First-principles data

Q: What does r2SCAN+rVV10 give for one Re atom on a free-standing 1H-MoSe₂ monolayer with a top-bottom Se vacancy pair at the closest possible separation (adsorption minimum, periodically repeated 79-atom sheet)?
A: The highest filled level relative to the vacuum (on the atom's side) is -4.82 eV and the lowest empty level relative to the vacuum (on the atom's side) is -4.48 eV.

Q: What does B2GP-PLYP-D3(BJ)//ωB97X-D3(BJ) give for gaseous SePh2 (name: diphenylselenium) (remark: not checked against measurements)?
A: The vertical ionization energy is 7.67 eV and the adiabatic ionization energy is 7.54 eV.